DFT results

Within r2SCAN meta-GGA, TlFeBr3 [#62] is found to have a volume per atom of 28.3 Å3/atom.